Calculated properties

reaction Ru(cymene)(chd)(g) + 7 HCOOH(g) → Ru(s) + 14 CO(g) + 9 CH4(g), chd: 1,3-cyclohexadiene, cymene: p-cymene | r²SCAN+rVV10//rev-vdW-DF2 (remark: this method missed its lab check, putting depositions too far uphill) | electronic reaction energy: 9.35 eV | reaction free energy with each gas at 1 bar (200 °C): -2.99 eV | reaction free energy with each gas at 1 bar (300 °C): -5.27 eV | reaction free energy with each gas at 1 bar (400 °C): -7.52 eV
net ALD reaction MoF₅(g) + 5/2 CH₃CH₂OH(g) → Mo(s) + 5 HF(g) + 5/2 CH₃CHO(g) | rev-vdW-DF2 (remark: this method missed its lab check, putting depositions too far uphill) | electronic reaction energy: 2.82 eV | reaction free energy with each gas at 1 bar (200 °C): -0.08 eV | reaction free energy with each gas at 1 bar (300 °C): -0.61 eV | reaction free energy with each gas at 1 bar (400 °C): -1.15 eV
reaction RhCl(PF3)2(g) + 1/2 H2O2(g) → Rh(s) + 2 PF3(g) + 1/2 O2(g) + HCl(g) | r²SCAN+rVV10//rev-vdW-DF2 (remark: this method missed its lab check, putting depositions too far uphill) | electronic reaction energy: 1.03 eV | reaction free energy with each gas at 1 bar (200 °C): -0.52 eV | reaction free energy with each gas at 1 bar (300 °C): -0.79 eV | reaction free energy with each gas at 1 bar (400 °C): -1.06 eV